First-principles data

At the r2SCAN+rVV10 level, a freestanding ZrO2 membrane with (111) faces and 5 cation layers, derived from the cubic Fm-3m polymorph (with 2 H2O taken up on each face per 45 Å² cell) (remark: not checked against measurements; the film left that phase as it relaxed, and what it became depends on the search; sensitive to the arrangement of H; the k-mesh can miss a band edge) shows an ionisation energy (face with the higher vacuum level) of 6.83 eV, an ionisation energy (face with the lower vacuum level) of 6.57 eV, an electron affinity (face with the higher vacuum level) of 2.22 eV, an electron affinity (face with the lower vacuum level) of 1.97 eV and a computed band gap (counting any surface states) of 4.61 eV. According to ωB97M-V//ωB97X-D3(BJ), the gas-phase dissociation SiMe3Br⁺ → SiMe3 + Br⁺ (remark: not checked against measurements) has a dissociation energy at 0 K of 6.34 eV. At the RPBE//rev-vdW-DF2 level, the bond-breaking step that turns adsorbed CH3F into adsorbed CH3 plus fluorine adatom on Ni/Si-terminated NiSi(111) (remark: not checked against measurements) shows a reaction energy (each species adsorbed separately) of -2.96 eV. According to rev-vdW-DF2, the decomposition of adsorbed IrCl to Ir and Cl adatoms on Ir(111) precovered with 5.8 × 10¹⁴ I atoms/cm² (1.03 nm² cell) (remark: this method missed its lab check on clean surfaces' barriers) has an activation barrier from the adsorbed reactant of 0.47 eV, a reverse activation barrier from the separately adsorbed products of 0.77 eV and an energy of the transition state less that on the clean surface, both relative to the gas of -0.35 eV. According to r2SCAN-D4//PBE0-D3(BJ), the gas-phase reaction Co(MeCp)(CO)2 + H2 → CoH(CO)2 + MeCpH (remark: not checked against measurements; a ground state's spin is unsure) has a reaction enthalpy at 298 K of 257.4 kJ/mol. According to HSE06 at r2SCAN's lattice, the Te_Si–O_i pair in diamond cubic elemental silicon (Fd-3m) (charge +2, C1 but nearly Cs symmetry, local vibrational mode: the 2nd highest of 2, mostly of atoms other than the defect's O) has a harmonic wavenumber (64-site cell, one k-point) of 649 cm-1. At the r²SCAN level, vanadium (V, which isn't a vacancy) on Si's site next to interstitial F in 4H-SiC (P63mc) (4H polytype, charge +2, Cs symmetry, atom: the defect's F, with 1 C and 1 V as neighbours) shows an on-site force constant (stiffest axis, with all other atoms held) of 40.2 eV/Å², an on-site force constant (middle axis, with all other atoms held) of 2.64 eV/Å² and an on-site force constant (softest axis, with all other atoms held) of 1.88 eV/Å². At the r²SCAN level, crystalline silicon (Fd-3m) with 3.9×10²⁰ cm⁻³ of germanium impurities occupying 0.781% of the lattice sites (periodic array of neutral dopants, at the undoped r2SCAN lattice, no spin-orbit coupling) (remark: not checked against measurements) shows a number of free carriers per dopant in the host's bands of 0.00. At the PW6B95-D3(BJ)//ωB97X-D3(BJ) level, the gas-phase silylation MoO2(acac)2 + Si2H6 → MoO2(SiH3)(acac) + SiH3OC(CH3)(CHC(CH3)(O)) (acac: acetylacetonate) (remark: not checked against measurements; a species has a lower, rearranged form) shows a reaction enthalpy at 298 K of 54.9 kJ/mol. According to PBE0-D3(BJ)//ωB97X-D3(BJ), O⁻ formation via the gas-phase ion-pair process OsO + e → O⁻ + Os⁺ + e (remark: not checked against measurements; a ground state's spin is unsure; lacks the spin-orbit correction) has a thermochemical threshold energy at 0 K of 11.80 eV. According to r2SCAN ΔSCF on r2SCAN+rVV10 geometries, an O atom (in ClMoO2; bonded to Mo, and to Ga of the surface; one of 2 alike) of the adsorbed product of the step MoO2Cl2 → MoO2Cl* + Cl* on bare GaAs (110) substrate (coverage 0.74 per nm²) (remark: its lab check passed, but had no case like this; the product may have lower forms; less sure, as electrons probably drifted into a level that the hole pulls down) has a core-level O 1s binding energy (from the vacuum level of the adsorbate-free surface, calibrated to one measured line) of 536.06 eV. According to HSE06 ΔSCF, a Si atom (bonded to 3 O at 1.63 to 1.65 Å and 1 Si at 2.47 Å; 1.4 Å from the defect's centre; 2.2 Å into the amorphous SiO2 from the Si/SiO2 interface at the channel's lower face) at an O vacancy (charge 0; 0.9 Å into the amorphous SiO2 from the Si/SiO2 interface at the channel's lower face) in a stack of HfO2/SiO2/Si(001) (remark: atoms' shifts narrowly missed their lab check; one small model of the interface; the frozen core made Si's shifts 12% too large in test molecules; includes this model's interface dipole) has a core-level Si 2p binding-energy shift (relative to the mean line inside the Si without the defect) of 3.00 eV. At the RPBE//rev-vdW-DF2 level, the dissociation of adsorbed Ir(CH2CHCH2) into adsorbed Ir and CH2CHCH2 on the Si-terminated (011) surface of IrSi (lattice parameters b < a < c) (remark: the surface itself rearranges; the barrier may be far too high, as the path may not begin at the reactant's lowest pose) shows an activation barrier from the adsorbed reactant of 1.45 eV. At the scalar-relativistic r2SCAN level, the isolated neutral Au–Hg diatomic system (lowest electronic state found, classical scattering by the repulsive part of the potential, by centre-of-mass energy) (remark: not checked against measurements) shows a momentum-transfer cross section (at 100 eV) of 6.12 Å², a momentum-transfer cross section (at 300 eV) of 4.06 Å², a momentum-transfer cross section (at 1000 eV) of 2.38 Å² and a momentum-transfer cross section (at 3000 eV) of 1.38 Å². According to HSE, the point defect Hg_Ga in hexagonal gallium(III) nitride has a distance from the Hg atom to its nearest neighbour, N (charge +1) of 2.13 Å, a displacement of the Hg atom from the lattice site (charge +1) of 0.09 Å, a distance from the Hg atom to its nearest neighbour, N (charge 0) of 2.17 Å, a displacement of the Hg atom from the lattice site (charge 0) of 0.10 Å, a distance from the Hg atom to its nearest neighbour, N (charge -1) of 2.19 Å and a displacement of the Hg atom from the lattice site (charge -1) of 0.06 Å. According to PBEsol ΔSCF on r2SCAN+rVV10 geometries, a C atom (in C4F4; bonded to 2 F and C, and to Mo of the surface) of reacted hexafluorobutadiene (split into C4F4 (on Mo) and 2 × F (on Mo)) on clean Mo(110) (coverage 0.89 per nm²) (remark: not checked against measurements; other products may be lower) has a core-level C 1s binding-energy shift (relative to C bonded to 2 F and C in gaseous C4F6, after adding the adsorbate-free surface's work function) of -4.04 eV. According to r2SCAN+rVV10, the reaction [C2H3O2]* + TiCl4 → Cl* + [C2H3O2]TiCl3 at a full inhibitor layer of acetic acid (bound by AcOH + OH* → C2H3O2* + H2O; 3.4 per nm²) on amorphous SiO2 with 4.1 OH per 100 Å² of surface (1.45 nm² cell) (remark: an unconfirmed saddle; one patch of a glass that a learned potential made; the slab has a lower form) has a Bader charge of the reacting Si atom at the transition state of 3.30 e, a Bader charge of the reacting O atom at the transition state of -1.32 e, a Bader charge of the reacting Ti atom at the transition state of 2.13 e and a Bader charge of the reacting Cl atom at the transition state of -0.61 e. At the r²SCAN level, a Ga atom (bonded to 4 O; 3.09 Å from the defect) at interstitial H (charge -1; as H on metal; nearest metals Zn at 1.7 Å, In at 1.9 Å, Ga at 3.1 Å, Ga at 3.4 Å and Zn at 3.4 Å) in amorphous InGaZnO4 of low density (5.53 g/cm³) (remark: not checked against measurements; a learned potential made the glass; usually not the lowest form at this charge; without the cell's charged background, about 0.2 eV higher per unit of positive charge; with the core hole its sign may differ) shows an initial-state Ga 1s binding-energy shift (relative to its element's mean in the defect-free film) of -0.08 eV and an initial-state Ga 1s binding-energy shift (relative to the same atom without the defect) of 0.01 eV. According to HSE06 on r2SCAN geometries, a Ga atom (bonded to 4 O; 3.19 Å from the defect) at an O vacancy (charge 0; the missing O was bonded to 1 In and 3 Ga; nearest metals Ga at 1.4 Å, Ga at 1.5 Å, Ga at 2.4 Å, In at 2.4 Å and Ga at 3.2 Å) in amorphous In-Ga-Zn oxide (In:Ga:Zn = 1:3:2) (remark: such values missed their lab check; a learned potential made the glass) has a quadrupole coupling C_Q of ⁷¹Ga of 16.5 MHz. According to ωB97X-D3(BJ), gaseous MoO2Et (name: ethyldioxomolybdenum) has a Hirshfeld charge on the Mo atom of 0.78 e, a Hirshfeld charge on each O atom of -0.39 e, a Hirshfeld charge on the ethyl ligand of 0.01 e, a Hirshfeld spin population on the Mo atom of 0.86, a Hirshfeld spin population on each O atom of 0.03 and a Hirshfeld spin population on the ethyl ligand of 0.08. According to r2SCAN+rVV10, a parallel bilayer of MoS2 sliding from AbA BcB to AbA CaC stacking (at -1% biaxial strain, sites lettered from the bottom, anions in capitals) (remark: not checked against measurements) has a lattice constant (fixed at the lone layer's with this strain) of 3.139 Å, a change in the electrostatic potential step (vacuum above minus below) of 102.4 mV, a switchable 2D polarization (half the magnitude of the change in the vertical dipole per area) of 0.453 pC/m, an interlayer binding energy of 21.72 meV/Å², a sliding barrier of 13.89 meV per unit cell and a sliding barrier per area of 1.627 meV/Å². At the r2SCAN-D4/SMD//B3LYP-D4 with no outer waters level, the aqueous conversion of [Fe(C2H3O2)2(H2O)4]⁺ (octahedral, sextet, ligand bound by 2 carboxyl O) to [Fe(C2H3O2)2(H2O)3]⁺ (pentagonal bipyramidal, sextet, ligand bound by 4 carboxyl O) (balanced by liquid water; ligand, in any protonation state: acetate) (remark: not checked against measurements) shows a standard Gibbs energy change at 25 °C of -3.2 kJ/mol. According to ωB97M-V//ωB97X-D3(BJ), the gas-phase dissociation c-C4F6⁺ → C4F5⁺ (SMILES F[C]1C(F)=C(F)C1(F)F) + F (parent molecule: hexafluorocyclobutene) (remark: not checked against measurements) has a dissociation energy at 0 K of 2.07 eV. At the r2SCAN+rVV10 level, a single Mo adatom on Ru(0001) under 3% of biaxial compression shows a distance to the nearest Ru atom (at the easiest hop's saddle) of 2.26 Å, a height above the clean surface's outermost atom (at the easiest hop's saddle) of 1.84 Å, a Bader charge (at the easiest hop's saddle) of 0.52 e and a magnitude of its Hirshfeld spin moment (at the easiest hop's saddle) of 0.00 μB. According to PBE0-D3(BJ)//ωB97X-D3(BJ), the gas-phase dissociative electron attachment e⁻ + SiCl2(OMe) → SiCl2⁻ + OCH3 (remark: not checked against measurements) has a thermochemical threshold energy at 0 K of 1.70 eV. According to r²SCAN, a Ga atom (neighbours O at 1.82, 1.83, 1.85 and 1.91 Å; nearest metal Ga at 2.91 Å; 2.4 Å from the defect) at interstitial H (charge +1; as a hydroxyl; nearest metals Ga at 2.4 Å, Ga at 2.6 Å, In at 2.8 Å, Zn at 3.1 Å and In at 3.3 Å) in amorphous In-Ga-Zn oxide (In:Ga:Zn = 1:1:2) (remark: such values missed their lab check; a learned potential made the glass) has a quadrupole coupling C_Q of ⁷¹Ga of 17.5 MHz and a field-gradient asymmetry η of 0.08. According to harmonic transition-state theory on optB88-vdW//rev-vdW-DF2, I abstraction from adsorbed cyclo[CH(SiI)CHCHCHCH] giving adsorbed cyclo[CH(Si)CHCHCHCH] and adsorbed I on Ru/Si-terminated CsCl-type RuSi(110) (remark: the same calculation in rev-vdW-DF2 missed its lab check on barriers; close to its periodic image, so may depend on the cell's size; the barrier may be far too high, as the path may not begin at the reactant's lowest pose; DFT didn't follow the whole path) has a log10 of the forward rate constant in s⁻¹ (200 °C) of 7.7, a log10 of the forward rate constant in s⁻¹ (300 °C) of 8.5, a log10 of the forward rate constant in s⁻¹ (400 °C) of 9.1 and a log10 of the backward rate constant in s⁻¹ (300 °C, per site at unit coverages) of 9.5. According to r²SCAN, an O atom (bonded to 3 Ga; 2.79 Å from the defect) at interstitial H (charge +1; as a hydroxyl; nearest metals Ga at 2.4 Å, Ga at 2.5 Å, Ga at 3.0 Å, Ga at 3.3 Å and Ga at 3.4 Å) in amorphous form of Ga2O3 (remark: not checked against measurements; a learned potential made the glass; without the cell's charged background, about 0.2 eV higher per unit of positive charge; with the core hole its sign may differ) has an initial-state O 1s binding-energy shift (relative to its element's mean in the defect-free film) of -0.31 eV and an initial-state O 1s binding-energy shift (relative to the same atom without the defect) of 0.05 eV. At the B3LYP-D4/C-PCM level, the intermediate in the aqueous cleavage of the Si-C bond of Si(OH)3-C≡CH (a cluster model of a low-k film, as made or after a plasma) by acid hydrolysis with H3O⁺ (3 further explicit waters, etchant at 1 mol/L, associative path; at this point: adduct) shows a Si-C distance (bond to the leaving group) of 1.896 Å. According to r2SCAN+rVV10, the reaction Si-N + HF → Si-F + H-N of one molecule with one Si-N bond in amorphous Hf2Si2O5N2 network (at one 1.78 Å bond picked for a low transition state and for a low product, with the attacked Si bonded to 3 O and 1 N, and the leaving N to 3 Si at angles of 116° and 120° to the bond) (remark: a learned potential made the glass; the molecule splits at another bond first) has a computed gap of the cell at Γ (in the product) of 3.21 eV. At the HSE06 on r2SCAN geometries level, 1.5×10²¹ cm⁻³ Al-doped Si3Ge (P-4m2 host, Ge-site dopant fraction 12.5%) (ordered alloy, periodic array of neutral dopants, at the undoped r2SCAN lattice, no spin-orbit coupling) (remark: not checked against measurements) shows a Fermi level below the valence band edge (undoped host with as many holes in rigid bands) of 0.423 eV and a density of states at the Fermi level (undoped host with as many holes in rigid bands) of 5.9e+21 per eV per cm³. According to RPBE ΔSCF on r2SCAN+rVV10 geometries, an I atom (bonded to Ti, and to Ni of the surface; one of 2 alike) of intact adsorbed TiI4 on bare NiAl (110) substrate (coverage 1.08 per nm²) (remark: its lab check passed, but had no case like this; at best metastable, as a reacted form is lower) has a core-level I 3d5/2 binding energy (from the Fermi level, calibrated to one measured line) of 619.70 eV.